Computed values

Task: estimate the r2SCAN result for a W_Mo center (next to 4 Mo and 12 Ru) in Ti3Mo3Ru7 (space group R3m) (1 out of 12).
Answer: cell parameter a 5.073 Å, c lattice constant 26.36 Å, average of the 16 shortest interatomic distances from the doping site 2.931 Å and change in cell volume per atom 0.237 %

Task: estimate the r2SCAN result for MgLaNi2Si2 (space group P-3m1).
Answer: cell parameter a 4.096 Å and c lattice constant 7.001 Å